DFT (r2SCAN) run on K4 O5 W1 (P-1, triclinic) finished: effective electron mass at 21° to the a* axis = 0.84 m0, effective mass of electrons at an angle of 15° to [1−10] = 0.94 m0, electron effective mass at 13° from the c axis = 1.5 m0
DFT (r2SCAN) run on Al3 F12 Fr2 Li1 (R-3m, rhombohedral) finished: in-plane (ab) electron effective mass = 0.46 m0, electron effective mass along [001] = 0.44 m0
DFT (r2SCAN) run on Cu1 O6 Pt1 Te1 (C2/c, monoclinic) finished: m_e* along b = 2.9 m0, effective electron mass at 12° to the a* axis = 3.9 m0, electron effective mass at 12° from the c axis = 5.6 m0
r²SCAN+rVV10 run on Fe1 Rb1 S1 Se1 (C2/m, monoclinic) finished: m_e* along b = 3.3 m0, electron effective mass along [001] = 18 m0, m_e* (⊥ bc) = 29 m0
r²SCAN+rVV10 run on Ag1 Ga1 Sn1 Te4 (I-4, tetragonal) finished: in-plane (ab) electron effective mass = 0.49 m0, electron effective mass along [001] = 0.32 m0
DFT (r2SCAN) run on Cs1 H6 Na1 Ni1 (P312, trigonal) finished: in-plane (ab) electron effective mass = 1.8 m0, electron effective mass along [001] = 1.1 m0
DFT (r2SCAN) run on Nb3 O24 P6 Sb1 (Pc, monoclinic) finished: electron effective mass at 7° from the normal to the ab plane = 9.5 m0, m_e* along b = 14 m0, electron effective mass at 7° from the a axis = 15 m0
DFT (r2SCAN) run on K1 Li2 Rb1 S2 (P4mm, tetragonal) finished: in-plane (ab) electron effective mass = 0.42 m0, electron effective mass along [001] = 0.33 m0
r²SCAN+U run on SrMg14VO16 (Pmmm) finished: electron mass parallel to the a-axis = 0.36 m0, m_e* along b = 0.36 m0, electron effective mass along [001] = 0.37 m0
r²SCAN+rVV10 run on Ge1 Te2 (I-42d, tetragonal) finished: in-plane (ab) electron effective mass = 0.39 m0, electron effective mass along [001] = 0.37 m0
r²SCAN+U run on ScCrO3 (Pnma) finished: m_e* along b = 1.3 m0, electron mass parallel to the a-axis = 2.0 m0, electron effective mass along [001] = 2.5 m0
r²SCAN+U run on Ba3 Mn2 O9 Pt1 (R-3m, rhombohedral) finished: in-plane (ab) electron effective mass = 2.1 m0, electron effective mass along [001] = 14 m0
r²SCAN+rVV10 run on Ba2TbInSe5 (Cmc21) finished: electron mass parallel to the a-axis = 0.18 m0, electron effective mass along [001] = 0.28 m0, m_e* along b = 0.51 m0
r²SCAN+rVV10 run on I6 Na2 Pu1 Tl1 (R3, rhombohedral) finished: in-plane (ab) electron effective mass = 31 m0, electron effective mass along [001] = 24 m0
r²SCAN+rVV10 run on Na2SmAcTe4 (P2/m) finished: electron effective mass at 2° from the c axis = 0.44 m0, m_e* along b = 0.45 m0, effective electron mass at 2° to the a* axis = 0.66 m0
DFT (r2SCAN) run on Ca1 Hf2 N4 Zn1 (Cmcm, orthorhombic) finished: electron mass parallel to the a-axis = 0.29 m0, m_e* along b = 0.95 m0, electron effective mass along [001] = 2.0 m0
r²SCAN+U run on Cr1 F6 Tl3 (P21/c, monoclinic) finished: electron effective mass at 16° from the normal to the ab plane = 0.54 m0, electron effective mass at 16° from the a axis = 0.63 m0, m_e* along b = 0.81 m0
r²SCAN+U run on Cs2 F6 Li1 Ni1 (C2/m, monoclinic) finished: effective electron mass at 3° to the a* axis = 21 m0, m_e* along b = 33 m0
DFT (r2SCAN) run on Cs3 F9 Ga2 (P63/mmc, hexagonal) finished: in-plane (ab) electron effective mass = 0.56 m0, electron effective mass along [001] = 0.50 m0
DFT (r2SCAN) run on Mg1 S14 Sn2 Y6 (P3, trigonal) finished: in-plane (ab) electron effective mass = 4.3 m0, electron effective mass along [001] = 0.57 m0
r²SCAN+rVV10 run on Al2 Mg1 Te4 (I-42m, tetragonal) finished: in-plane (ab) electron effective mass = 0.41 m0, electron effective mass along [001] = 0.34 m0
r²SCAN+rVV10 run on PbI2 (P63mc) finished: in-plane (ab) electron effective mass = 0.27 m0, electron effective mass along [001] = 1.8 m0
r²SCAN+rVV10 run on La1 Na1 S1 Se1 (R3m, rhombohedral) finished: in-plane (ab) electron effective mass = 0.65 m0, electron effective mass along [001] = 0.63 m0
r²SCAN+U run on Co1 O12 P4 (P-1, triclinic) finished: effective mass of electrons at an angle of 28° to [110] = 12 m0
DFT (r2SCAN) run on B9 Ba3 Lu1 O18 (P63/m, hexagonal) finished: in-plane (ab) electron effective mass = 0.66 m0, electron effective mass along [001] = 0.40 m0
DFT (r2SCAN) run on K3 La2 O6 Y1 (C2/m, monoclinic) finished: electron effective mass at 15° from the normal to the ab plane = 0.69 m0, m_e* along b = 0.89 m0, electron effective mass at 15° from the a axis = 0.93 m0
r²SCAN+U+rVV10 run on As4 F18 Fe1 (P21/c, monoclinic) finished: electron effective mass at 7° from the normal to the ab plane = 3.5 m0, m_e* along b = 5.9 m0, electron effective mass at 7° from the a axis = 7.5 m0
DFT (r2SCAN) run on Ag1 F6 Li1 Ti1 (P-31c, trigonal) finished: in-plane (ab) electron effective mass = 31 m0, electron effective mass along [001] = 13 m0
r²SCAN+U run on Nd2MgFeO6 (P21/c) finished: electron effective mass at 15° from the c axis = 8.1 m0, m_e* along b = 9.6 m0, effective electron mass at 15° to the a* axis = 14 m0
DFT (r2SCAN) run on F5 Fr2 K1 O1 Zr1 (I4mm, tetragonal) finished: in-plane (ab) electron effective mass = 0.47 m0, electron effective mass along [001] = 0.39 m0
DFT (r2SCAN) run on Ag2 Er1 Ho1 Se4 (Cmm2, orthorhombic) finished: electron mass parallel to the a-axis = 0.42 m0, electron effective mass along [001] = 0.47 m0, m_e* along b = 0.48 m0
DFT (r2SCAN) run on Ba3 In2 Mo1 O9 (P-3m1, trigonal) finished: in-plane (ab) electron effective mass = 1.8 m0